* Br1 N1 Sn2, 2D sheet: r2SCAN electron affinity (EA) 4.76 eV
* Cr1 Mo1 N2 [Pmm2, no. 25]: RPBE electronic density of states near the Fermi level (within about 0.2 eV) 0.685 states/eV per atom